Calculations on neutral V_Te (next to 3 Sb) in a sheet of SbInSeTe₂ (35-atom supercell, elemental reference states) with DFT (LDA) (remark: doubtful: it includes the strain energy of another functional's geometry) yield a defect formation enthalpy ΔHf of 1.34 eV. Calculations on neutral Zn_Cd (site 1 of 3) in triclinic Zn₅Cd₃S₄Se₄ (P1, triclinic) (32-atom supercell, elemental reference states) with MACE-MPA-0 (machine-learned potential) yield a defect formation enthalpy ΔHf of -0.25 eV. Calculations on a neutral H interstitial in Mo4SeTe7 (P3m1) (36-atom cell, from the pure elements) with rev-vdW-DF2 yield a defect formation enthalpy ΔHf of 0.64 eV. Calculations on a neutral P-on-Al antisite (site 8 of 8) in Al12P9Sb2As (Cm) (24-atom cell, from the pure elements) with DFT (r2SCAN) yield a defect formation enthalpy ΔHf of 3.41 eV. With DFT-PBE, we obtain for neutral V_Hf (next to 3 C and 3 N) in trigonal ZrHf₂CN₂ (P3m1, trigonal) (24-atom supercell, elemental reference states) a defect formation enthalpy ΔHf of 4.53 eV. With MACE-MPA-0 (machine-learned potential), we obtain for neutral Scᵢ in hexagonal Al₂ScN₃ (P6₃mc, hexagonal) (48-atom supercell, elemental reference states) a defect formation enthalpy ΔHf of 3.69 eV. With DFT (LDA), we obtain for neutral V_O (site 2 of 4) in monoclinic ZnCdMg₄O₆ (P2/m, monoclinic) (24-atom supercell, elemental reference states) (remark: doubtful: it includes the strain energy of another functional's geometry) a defect formation enthalpy ΔHf of 4.75 eV. With DFT-PBE, we obtain for neutral V_Ru in cubic Al₂RuCo (Fm3̄m, cubic) (32-atom supercell, elemental reference states) a defect formation enthalpy ΔHf of 1.60 eV. With MACE-MPA-0 (machine-learned potential), we obtain for a neutral V vacancy in VNbC2 (P-6m2) (36-atom cell, from the pure elements) a defect formation enthalpy ΔHf of 4.67 eV. With DFT-PBEsol, we obtain for neutral V_Ti in tetragonal strontium titanate (40-atom supercell, elemental reference states) a defect formation enthalpy ΔHf of 15.27 eV. With MACE-MPA-0+D3(BJ) (machine-learned potential), we obtain for neutral Al_In in orthorhombic AlInMgO₄ (Imma, orthorhombic) (28-atom supercell, elemental reference states) a defect formation enthalpy ΔHf of -3.89 eV. Calculations on neutral Oᵢ in wurtzite zinc sulfide (P6₃mc, hexagonal) (36-atom host supercell, Zn-rich regime) with PBE+D4 (remark: doubtful: it includes the strain energy of another functional's geometry) yield a defect formation enthalpy ΔHf of 0.46 eV. Calculations on a neutral Mg vacancy (6-fold site) in Mg3H2Cl4 (I4/mmm) (36-atom cell, from the pure elements) with DFT-PBEsol yield a defect formation enthalpy ΔHf of 5.47 eV. With r2SCAN+D3(BJ), we obtain for neutral V_P (next to 1 Ga and 3 In) in hexagonal Ga₂InP₃ (P6₃mc, hexagonal) (36-atom supercell, elemental reference states) (remark: doubtful: it includes the strain energy of another functional's geometry) a defect formation enthalpy ΔHf of 2.50 eV. With DFT-PBE, we obtain for neutral V_Ge (site 3 of 4) in monoclinic Ge₂Si (C2/m, monoclinic) (36-atom host supercell, Si-rich regime) a defect formation enthalpy ΔHf of 2.50 eV. With SevenNet-l3i5 (machine-learned potential), we obtain for neutral V_As in wurtzite gallium arsenide (36-atom host supercell, Ga-rich regime) a defect formation enthalpy ΔHf of 1.87 eV. Calculations on neutral V_N (next to 3 Ge and 1 Sn) in orthorhombic SnGe₂N₄ (Imma, orthorhombic) (28-atom supercell, elemental reference states) with DFT-PBE yield a defect formation enthalpy ΔHf of 1.28 eV. With DFT (r2SCAN), we obtain for neutral V_Te (site 1 of 5) in monoclinic ZnCd₄Te₅ (Cm, monoclinic) (30-atom supercell, elemental reference states) a defect formation enthalpy ΔHf of 2.85 eV. Calculations on neutral Hf_Nb in monoclinic NbTaHf₂C₄ (P2/m, monoclinic) (32-atom supercell, elemental reference states) with MACE-MPA-0 (machine-learned potential) yield a defect formation enthalpy ΔHf of -0.87 eV. Calculations on neutral V_Cu (site 2 of 2) in kesterite CZTSe (32-atom supercell, elemental reference states) with AM05 (remark: doubtful: it includes the strain energy of another functional's geometry) yield a defect formation enthalpy ΔHf of 0.60 eV. With DFT-PBE, we obtain for neutral V_Si (site 2 of 5) in trigonal SnSi₅C₆ (P3m1, trigonal) (36-atom supercell, elemental reference states) a defect formation enthalpy ΔHf of 6.98 eV. Calculations on neutral Nᵢ in L12 InNi₃ (32-atom host supercell, Ni-rich regime) with MACE-MPA-0 (machine-learned potential) yield a defect formation enthalpy ΔHf of -0.60 eV. With DFT-PBEsol, we obtain for a neutral H interstitial in rhombohedral Sb (R-3m) (32-atom cell, from the pure elements) a defect formation enthalpy ΔHf of 1.02 eV. With PBE+D3(BJ), we obtain for neutral Inᵢ in hexagonal AlGaIn₂O₆ (P6̄m2, hexagonal) (30-atom supercell, elemental reference states) (remark: doubtful: it includes the strain energy of another functional's geometry) a defect formation enthalpy ΔHf of 7.00 eV. Calculations on neutral Mo_W in monoclinic MoWSe₄ (C2/m, monoclinic) (24-atom supercell, elemental reference states) with PET-OMAD-S (machine-learned potential) (remark: doubtful: it includes the strain energy of another functional's geometry) yield a defect formation enthalpy ΔHf of -0.38 eV. With MACE-MPA-0 (machine-learned potential), we obtain for a neutral Ti interstitial in Ti (Fm-3m) (36-atom cell, from the pure elements) a defect formation enthalpy ΔHf of 2.32 eV. With WC, we obtain for neutral Cuᵢ in 2H-germanium (48-atom supercell, elemental reference states) (remark: doubtful: it includes the strain energy of another functional's geometry) a defect formation enthalpy ΔHf of 1.61 eV. Calculations on neutral V_O (next to 4 Ge) in tetragonal SnGeO₂ (P4/nmm, tetragonal) (32-atom supercell, elemental reference states) with r2SCAN+rVV10 yield a defect formation enthalpy ΔHf of 4.41 eV. Calculations on a neutral Te vacancy (site 1 of 3) in monoclinic Cr5Te8 (C2/m) (26-atom cell, Te-rich) with MACE-MPA-0 (machine-learned potential) yield a defect formation enthalpy ΔHf of 1.70 eV. Calculations on a neutral N interstitial in AuSn4 (C2/c) (30-atom cell, from the pure elements) with DFT-PBE (remark: doubtful: it includes the strain energy of another functional's geometry) yield a defect formation enthalpy ΔHf of 1.43 eV. With PET-OMat-S (machine-learned potential), we obtain for neutral V_N (next to 6 Li and 1 Mo) in tetragonal MoWLi₁₂N₈ (P4̄m2, tetragonal) (44-atom supercell, elemental reference states) a defect formation enthalpy ΔHf of 3.10 eV. Calculations on neutral V_Ta (site 1 of 2) in orthorhombic NbTa₃C₄ (Cmmm, orthorhombic) (32-atom supercell, elemental reference states) with DFT-PBE yield a defect formation enthalpy ΔHf of 4.17 eV.